Relaxed structures from a DFT study of Ge on Si's site near the interface of SiO2 on Si0.75Ge0.25(001) strained to Si

They can include metastable forms and reference structures, such as a clean host or a free molecule. Learned potentials proposed many of the starting structures, and made any amorphous part.

A periodic cell (Ge21H6O69Si112), relaxed in r2SCAN:
208
Lattice="10.8886 0 0 0 10.8886 0 0.5327 0.1803 30.2467" pbc="T T T"
O 2.826 8.215 0.154
O 8.317 2.731 0.268
Si 4.402 4.135 0.64
Si 1.667 7.12 0.595
Si 3.958 9.328 0.623
Si 1.302 1.258 0.71
Si 7.251 1.579 0.781
Si 7.458 7.384 0.785
Si 9.147 9.102 0.774
Si 9.425 3.804 0.859
Si 2.819 5.435 1.851
Si 2.858 0.051 1.976
Si 8.316 5.536 2.004
Si 0.106 8.209 1.979
Si 5.588 8.216 1.954
Si 5.679 2.784 2.059
Si 8.299 10.862 2.105
Si 0.063 2.619 2.155
Si 4.228 1.416 3.338
Si 1.508 4.08 3.313
Si 4.209 6.79 3.267
Si 1.485 9.567 3.343
Si 6.993 4.16 3.414
Si 9.712 6.816 3.392
Si 6.86 9.564 3.417
Si 9.63 1.296 3.513
Si 2.881 2.773 4.712
Si 2.878 8.186 4.659
Si 8.306 8.2 4.717
Ge 5.52 0.035 4.799
Si 8.321 2.766 4.78
Ge 0.151 5.415 4.765
Ge 5.533 5.461 4.755
Ge 0.136 10.836 4.838
Ge 1.545 6.844 6.131
Ge 6.952 6.852 6.149
Si 4.162 9.512 6.144
Ge 1.527 1.408 6.152
Ge 6.944 1.421 6.18
Si 4.193 4.09 6.162
Si 9.67 4.069 6.182
Si 9.621 9.493 6.19
Si 5.557 2.769 7.549
Si 8.311 5.441 7.522
Si 2.875 5.458 7.545
Si 5.551 8.206 7.53
Si 11.012 8.165 7.53
Si 2.852 10.886 7.533
Si 8.303 10.898 7.549
Si 0.133 2.736 7.559
Si 4.194 1.392 8.871
Si 9.647 1.381 8.919
Si 1.519 4.081 8.895
Si 6.957 4.095 8.9
Si 4.212 6.842 8.911
Si 9.659 6.803 8.88
Si 1.485 9.525 8.886
Si 6.924 9.547 8.895
Si 8.302 8.173 10.218
Si 2.889 2.75 10.268
Si 8.306 2.757 10.291
Ge 11.009 5.415 10.271
Ge 5.58 5.45 10.29
Si 2.857 8.212 10.274
Ge 5.533 10.921 10.27
Ge 11.003 10.869 10.296
Si 9.601 9.483 11.643
Ge 1.541 1.382 11.677
Ge 6.899 1.427 11.703
Si 4.225 4.079 11.69
Si 9.662 4.074 11.703
Ge 1.519 6.805 11.672
Ge 6.984 6.842 11.695
Si 4.171 9.578 11.68
Si 11.046 2.728 13.045
Si 10.94 8.116 13.006
Si 5.563 8.247 12.993
Si 8.233 10.835 12.986
Si 2.917 5.443 13.063
Si 8.341 5.441 13.095
Si 2.864 10.915 13.132
Si 5.542 2.794 13.157
Si 9.617 1.298 14.252
Si 1.421 9.445 14.312
Si 1.56 4.068 14.402
Si 4.274 6.896 14.365
Si 6.886 9.539 14.424
Si 6.982 4.144 14.499
Si 9.651 6.811 14.497
Si 4.19 1.431 14.555
Si 10.902 10.761 15.593
Si 8.38 2.661 15.698
Si 2.809 8.17 15.689
Ge 11.095 5.421 15.813
Ge 5.775 5.749 15.834
Si 8.272 8.227 15.801
Si 3.032 2.987 15.935
Ge 5.585 10.93 15.898
O 1.074 0.888 16.325
Si 10.081 3.628 16.978
Si 7.305 1.171 17.147
Si 4.214 4.613 17.074
Si 1.821 6.586 17.111
Si 3.957 9.628 17.078
Si 9.419 9.761 17.094
O 2.327 2.643 17.437
Si 0.82 2.026 17.451
Ge 6.936 7.189 17.49
O 3.033 5.616 17.641
O 8.374 10.915 17.649
H 3.029 10.55 17.789
O 5.02 3.988 18.343
H 9.649 3.995 18.339
O 6.808 2.021 18.449
O 1.112 7.23 18.427
O 9.998 8.98 18.419
Si 5.326 8.567 18.591
O 0.344 1.267 18.797
Si 6.322 3.42 19.103
O 7.549 4.489 19.142
O 9.596 6.421 19.159
Si 10.636 7.678 19.157
Si 8.014 6.043 19.363
O 5.926 9.847 19.448
O 4.713 7.533 19.718
Si 10.921 1.231 20.375
O 5.851 3.128 20.604
O 9.323 1.144 20.7
O 11.038 8.122 20.658
O 7.762 6.362 20.949
O 4.671 0.798 21.021
O 0.643 2.574 21.011
Si 5.626 10.391 20.951
O 0.706 10.759 20.956
O 3.269 2.96 21.229
Si 4.52 7.656 21.328
Si 4.736 2.352 21.47
Si 10.948 9.424 21.611
O 7.038 10.827 21.579
O 1.551 4.902 21.744
O 3.002 7.221 21.679
O 4.873 9.188 21.748
Si 8.589 0.226 21.831
Si 1.817 3.292 21.856
O 9.372 9.7 21.89
O 5.509 6.675 22.134
Si 7.01 6.146 22.376
Si 2.334 6.049 22.578
O 7.009 4.589 22.846
O 5.254 2.545 22.994
O 0.829 9.155 22.996
O 8.723 0.981 23.247
O 3.531 5.276 23.333
O 1.857 2.717 23.364
O 7.664 7.024 23.572
O 1.366 6.692 23.696
Si 6.235 3.538 23.82
H 1.158 2.831 24.011
Si 0.665 8.064 24.175
O 10.003 7.764 24.412
Si 8.063 1.214 24.697
O 7.263 2.617 24.665
O 5.381 4.391 24.895
Si 3.98 5.185 24.87
Si 8.56 7.285 24.893
O 7.103 10.849 25.094
O 4.163 6.671 25.472
O 1.305 8.626 25.528
O 2.807 4.407 25.636
O 9.3 1.303 25.739
O 8.696 5.897 25.73
O 7.959 8.45 25.854
O 5.43 8.91 26.008
Si 6.878 9.625 26.14
H 2.801 10.595 26.072
O 0.833 2.77 26.225
Si 4.551 7.704 26.649
Si 2.124 9.435 26.66
Si 2.076 3.64 26.825
Ge 10.172 2.262 26.876
O 9.273 3.705 27.206
Si 8.952 5.296 27.21
O 3.221 8.389 27.269
O 3.14 2.66 27.542
O 6.978 10.264 27.633
O 5.334 4.178 27.668
O 5.362 6.865 27.782
O 1.097 9.953 27.8
O 1.579 4.751 27.875
O 10.194 6.109 27.892
O 5.371 1.476 27.993
O 7.603 5.488 28.069
O 10.434 1.224 28.241
Si 4.577 2.858 28.251
Si 6.02 5.494 28.345
Si 6.173 0.265 28.721
Si 0.555 5.583 28.793
Si 11.058 10.74 28.858
O 9.921 9.734 29.435
O 1.386 6.773 29.504
O 5.136 10.194 29.522
H 7.715 7.341 29.596
O 7.229 0.964 29.716
O 4.389 3.165 29.835
H 2.319 2.34 29.906
O 10.84 4.549 29.864
O 5.77 5.395 29.952
O 1.005 0.248 30.182

A periodic cell (Ge21H6O69Si112), relaxed in HSE06:
208
Lattice="10.8886 0 0 0 10.8886 0 0.5327 0.1803 30.2467" pbc="T T T"
O 2.835 8.185 0.188
O 8.326 2.71 0.281
Si 1.677 7.092 0.626
Si 1.309 1.219 0.72
Si 4.422 4.135 0.666
Si 3.96 9.302 0.655
Si 7.26 1.556 0.783
Si 9.453 3.771 0.85
Si 7.472 7.36 0.821
Si 9.161 9.076 0.808
Si 2.836 5.421 1.88
Si 2.852 0.016 2.001
Si 8.342 5.505 2.007
Si 0.118 8.183 2.004
Si 5.597 8.193 1.975
Si 5.691 2.761 2.067
Si 8.304 10.844 2.116
Si 0.076 2.589 2.16
Si 4.23 1.396 3.342
Si 1.518 4.054 3.321
Si 4.219 6.775 3.29
Si 7.011 4.134 3.416
Si 9.719 6.79 3.404
Si 1.49 9.539 3.368
Si 6.867 9.546 3.427
Si 9.635 1.278 3.521
Si 2.889 2.752 4.719
Si 2.886 8.165 4.678
Si 8.312 8.179 4.721
Si 8.33 2.746 4.787
Ge 0.16 5.389 4.773
Ge 5.548 5.437 4.759
Ge 0.137 10.815 4.848
Ge 5.522 10.905 4.804
Ge 1.549 6.821 6.141
Ge 1.531 1.39 6.158
Ge 6.947 1.403 6.184
Si 9.674 4.048 6.189
Si 4.2 4.07 6.165
Ge 6.957 6.834 6.155
Si 4.166 9.496 6.154
Si 9.62 9.471 6.197
Si 2.882 5.437 7.549
Si 8.316 5.422 7.524
Si 11.013 8.146 7.532
Si 5.553 8.188 7.534
Si 2.855 10.867 7.537
Si 0.135 2.717 7.564
Si 5.559 2.751 7.551
Si 8.305 10.877 7.551
Si 4.194 1.377 8.869
Si 9.645 1.364 8.918
Si 1.522 4.062 8.895
Si 6.958 4.078 8.898
Si 4.212 6.826 8.911
Si 9.659 6.787 8.879
Si 1.485 9.507 8.885
Si 6.925 9.53 8.895
Si 8.301 8.156 10.213
Si 2.89 2.733 10.264
Si 8.305 2.741 10.288
Ge 5.581 5.434 10.286
Ge 11.01 5.4 10.267
Si 2.854 8.196 10.271
Ge 5.532 10.906 10.266
Ge 11.001 10.853 10.29
Si 9.598 9.468 11.636
Ge 1.539 1.366 11.671
Ge 6.894 1.414 11.7
Si 4.222 4.064 11.684
Si 9.658 4.061 11.695
Ge 1.516 6.79 11.671
Ge 6.98 6.83 11.69
Si 4.165 9.565 11.674
Si 11.04 2.716 13.032
Si 10.934 8.105 12.998
Si 5.554 8.234 12.983
Si 8.228 10.816 12.975
Si 2.916 5.426 13.056
Si 8.336 5.428 13.085
Si 2.86 10.9 13.126
Si 5.534 2.781 13.152
Si 9.61 1.287 14.231
Si 1.417 9.433 14.304
Si 1.553 4.054 14.388
Si 4.267 6.884 14.355
Si 6.874 9.526 14.411
Si 4.179 1.419 14.547
Si 6.973 4.135 14.486
Si 9.64 6.803 14.481
Si 10.892 10.753 15.571
Si 8.371 2.647 15.67
Si 2.802 8.153 15.678
Ge 11.089 5.413 15.784
Ge 5.768 5.743 15.826
Si 8.256 8.215 15.785
Si 3.014 2.972 15.927
Ge 5.576 10.915 15.886
O 1.056 0.878 16.309
Si 10.067 3.624 16.942
Si 7.296 1.166 17.126
Si 4.2 4.601 17.059
Si 1.81 6.572 17.097
Si 3.95 9.609 17.068
Si 9.403 9.755 17.064
Si 0.796 2.019 17.427
O 2.304 2.628 17.421
Ge 6.927 7.183 17.49
O 3.021 5.604 17.623
O 8.362 10.907 17.619
H 3.019 10.534 17.767
O 5.018 3.983 18.322
H 9.624 4.005 18.293
O 6.805 2.027 18.42
O 1.093 7.215 18.406
O 9.986 8.962 18.375
Si 5.32 8.572 18.597
O 11.179 1.263 18.762
Si 6.316 3.416 19.086
O 7.541 4.485 19.136
Si 10.627 7.682 19.139
O 9.586 6.43 19.177
Si 8.008 6.035 19.366
O 5.896 9.874 19.431
O 4.742 7.549 19.749
Si 10.914 1.277 20.349
O 5.835 3.122 20.582
O 11.044 8.171 20.621
O 9.33 1.219 20.731
O 0.67 2.637 20.897
Si 5.623 10.428 20.931
O 0.698 10.81 20.94
O 4.639 0.813 21.015
O 7.745 6.342 20.951
O 3.255 2.999 21.244
Si 4.558 7.691 21.356
Si 4.712 2.368 21.454
O 7.037 10.897 21.52
O 1.587 4.992 21.645
Si 10.934 9.47 21.574
O 3.038 7.288 21.716
Si 8.582 0.268 21.819
Si 1.78 3.374 21.796
O 4.922 9.221 21.761
O 9.355 9.738 21.828
O 5.528 6.706 22.179
Si 7.022 6.143 22.391
Si 2.324 6.107 22.554
O 6.988 4.589 22.861
O 5.219 2.56 22.98
O 0.79 9.197 22.97
O 8.682 0.951 23.268
O 1.518 2.841 23.294
O 3.468 5.293 23.354
O 1.325 6.736 23.648
O 7.721 7.001 23.571
Si 6.206 3.534 23.818
H 1.951 3.253 24.045
Si 0.66 8.116 24.156
O 10.012 7.826 24.468
Si 8.017 1.195 24.709
O 7.21 2.595 24.661
O 5.34 4.385 24.886
Si 3.926 5.149 24.883
Si 8.578 7.294 24.91
O 7.048 10.835 25.109
O 1.366 8.679 25.473
O 2.76 4.244 25.551
O 4.056 6.593 25.571
O 9.234 1.297 25.764
O 8.733 5.914 25.751
O 7.926 8.443 25.852
O 5.399 8.843 25.994
Si 6.829 9.598 26.14
H 2.823 10.633 26.138
O 0.82 2.697 26.35
Si 4.508 7.673 26.684
Si 2.122 9.458 26.665
Ge 10.123 2.231 26.901
Si 2.055 3.604 26.851
O 9.257 3.701 27.21
Si 8.955 5.291 27.226
O 3.198 8.4 27.293
O 3.145 2.678 27.589
O 6.91 10.231 27.636
O 5.346 4.169 27.691
O 1.606 4.802 27.82
O 5.333 6.852 27.815
O 1.051 9.946 27.775
O 10.191 6.085 27.937
O 5.36 1.473 28.035
O 7.595 5.505 28.062
O 10.337 1.167 28.254
Si 4.583 2.862 28.287
Si 6.021 5.491 28.365
Si 6.156 0.248 28.745
Si 0.573 5.557 28.8
Si 11.027 10.716 28.859
O 1.395 6.729 29.546
O 9.932 9.685 29.468
H 7.737 7.323 29.63
O 5.129 10.191 29.566
O 7.235 0.936 29.722
O 10.888 4.479 29.846
H 2.373 2.303 29.947
O 4.391 3.178 29.864
O 5.79 5.385 29.971
O 1.003 0.245 30.157

A periodic cell (Ge21H6O69Si112, charge -1, net moment 1 μB), relaxed in HSE06:
208
Lattice="10.8886 0 0 0 10.8886 0 0.5327 0.1803 30.2467" pbc="T T T"
O 2.844 8.194 0.177
O 8.337 2.716 0.273
Si 1.69 7.103 0.638
Si 1.325 1.23 0.734
Si 4.433 4.141 0.68
Si 3.968 9.307 0.667
Si 7.274 1.566 0.795
Si 7.486 7.369 0.838
Si 9.172 9.081 0.821
Si 9.46 3.775 0.862
Si 2.847 5.428 1.888
Si 2.863 0.019 2.011
Si 8.355 5.508 2.017
Si 0.126 8.19 2.015
Si 5.604 8.202 1.983
Si 5.704 2.769 2.077
Si 8.315 10.849 2.124
Si 0.083 2.592 2.168
Si 4.239 1.405 3.348
Si 1.53 4.057 3.324
Si 4.225 6.787 3.297
Si 7.024 4.142 3.427
Si 9.728 6.797 3.413
Si 1.501 9.543 3.379
Si 6.878 9.55 3.434
Si 9.639 1.286 3.531
Si 2.898 2.758 4.717
Si 2.894 8.169 4.68
Si 8.321 8.185 4.715
Si 8.335 2.754 4.79
Ge 0.164 5.387 4.775
Ge 5.553 5.442 4.763
Ge 5.526 10.906 4.807
Ge 0.141 10.819 4.853
Ge 1.557 6.824 6.144
Ge 1.541 1.398 6.162
Ge 6.954 1.409 6.188
Si 9.677 4.048 6.196
Si 4.203 4.073 6.167
Ge 6.969 6.845 6.16
Si 4.169 9.496 6.159
Si 9.622 9.471 6.198
Si 5.556 2.754 7.549
Si 2.885 5.432 7.547
Si 8.319 5.418 7.522
Si 11.01 8.145 7.526
Si 5.552 8.191 7.532
Si 2.858 10.863 7.535
Si 8.307 10.873 7.547
Si 0.134 2.718 7.563
Si 4.192 1.379 8.865
Si 9.642 1.366 8.91
Si 1.525 4.059 8.891
Si 6.963 4.074 8.891
Si 4.21 6.829 8.905
Si 9.655 6.79 8.875
Si 1.488 9.501 8.876
Si 6.928 9.527 8.891
Si 8.3 8.154 10.205
Si 2.887 2.729 10.258
Si 8.304 2.738 10.277
Ge 5.575 5.426 10.274
Ge 11.005 5.395 10.257
Si 2.853 8.194 10.26
Ge 10.994 10.843 10.278
Ge 5.527 10.901 10.258
Si 9.592 9.461 11.631
Ge 1.532 1.361 11.661
Ge 6.894 1.412 11.694
Si 4.217 4.057 11.677
Si 9.652 4.056 11.687
Ge 1.516 6.788 11.663
Ge 6.976 6.826 11.681
Si 4.158 9.562 11.666
Si 11.03 2.71 13.019
Si 2.911 5.415 13.045
Si 10.927 8.1 12.987
Si 5.543 8.228 12.971
Si 8.224 10.807 12.966
Si 5.524 2.775 13.142
Si 8.33 5.419 13.072
Si 2.853 10.892 13.114
Si 9.604 1.28 14.221
Si 4.258 6.878 14.343
Si 1.41 9.427 14.293
Si 1.547 4.045 14.373
Si 6.866 9.518 14.398
Si 4.17 1.414 14.535
Si 6.966 4.126 14.473
Si 9.631 6.798 14.467
Si 10.881 10.743 15.56
Si 8.362 2.638 15.658
Si 2.794 8.146 15.669
Ge 11.08 5.405 15.769
Ge 5.759 5.734 15.813
Si 8.246 8.207 15.771
Si 3.005 2.966 15.912
Ge 5.566 10.909 15.874
O 1.044 0.856 16.32
Si 10.057 3.617 16.928
Si 4.191 4.595 17.046
Si 9.391 9.746 17.049
Si 7.287 1.158 17.115
Si 1.801 6.562 17.084
Si 3.943 9.6 17.06
Si 0.788 2.016 17.416
O 2.296 2.623 17.412
Ge 6.917 7.176 17.478
O 3.012 5.596 17.618
O 8.353 10.899 17.616
H 3.015 10.52 17.772
O 5.007 3.975 18.315
H 9.619 3.994 18.284
O 6.799 2.02 18.416
O 1.084 7.204 18.399
O 9.976 8.957 18.367
Si 5.315 8.564 18.586
O 11.177 1.281 18.769
Si 6.306 3.41 19.074
O 7.53 4.48 19.139
Si 10.618 7.675 19.126
O 9.577 6.423 19.176
Si 7.995 6.033 19.356
O 5.891 9.865 19.431
O 4.738 7.544 19.749
Si 10.906 1.277 20.35
O 5.824 3.117 20.574
O 11.036 8.165 20.61
O 9.321 1.214 20.73
O 0.656 2.628 20.927
O 7.739 6.34 20.947
Si 5.617 10.421 20.927
O 0.689 10.805 20.933
O 4.634 0.807 21.014
O 3.246 2.989 21.25
Si 4.707 2.363 21.45
Si 4.554 7.687 21.352
O 7.029 10.89 21.523
Si 10.927 9.462 21.563
O 1.583 4.985 21.656
O 3.035 7.281 21.716
Si 8.576 0.26 21.818
Si 1.775 3.367 21.811
O 4.913 9.217 21.761
O 9.349 9.73 21.824
O 5.525 6.706 22.181
Si 7.02 6.142 22.386
Si 2.321 6.103 22.558
O 6.984 4.588 22.856
O 5.218 2.557 22.975
O 0.788 9.192 22.957
O 8.682 0.941 23.268
O 1.526 2.842 23.313
O 3.468 5.293 23.358
O 7.718 6.997 23.572
O 1.323 6.736 23.651
Si 6.205 3.531 23.812
H 1.961 3.257 24.062
Si 0.658 8.119 24.151
O 10.008 7.834 24.459
Si 8.024 1.196 24.71
O 7.213 2.593 24.652
O 5.339 4.38 24.882
Si 3.929 5.151 24.886
Si 8.577 7.296 24.909
O 7.056 10.838 25.117
O 1.364 8.688 25.465
O 2.76 4.254 25.557
O 4.07 6.597 25.566
O 8.744 5.919 25.75
O 9.247 1.312 25.755
O 7.926 8.445 25.851
O 5.403 8.85 26.002
H 2.833 10.629 26.13
Si 6.834 9.603 26.152
O 0.829 2.704 26.361
Si 4.513 7.675 26.688
Si 2.124 9.461 26.663
Ge 10.13 2.237 26.908
Si 2.064 3.611 26.864
O 9.261 3.708 27.203
Si 8.966 5.299 27.229
O 3.194 8.395 27.284
O 3.161 2.686 27.588
O 6.918 10.237 27.643
O 5.361 4.173 27.69
O 1.616 4.811 27.829
O 5.337 6.854 27.815
O 1.053 9.957 27.764
O 10.206 6.09 27.932
O 5.371 1.476 28.035
O 7.603 5.518 28.056
O 10.336 1.166 28.251
Si 4.598 2.868 28.295
Si 6.03 5.496 28.373
Si 6.165 0.255 28.759
Si 0.581 5.565 28.814
Si 11.039 10.722 28.865
O 9.95 9.692 29.474
O 1.404 6.737 29.552
H 7.746 7.329 29.647
O 5.136 10.197 29.57
O 7.244 0.948 29.727
O 10.887 4.484 29.846
O 4.408 3.188 29.866
H 2.39 2.323 29.967
O 5.802 5.389 29.974
O 1.031 0.264 30.141
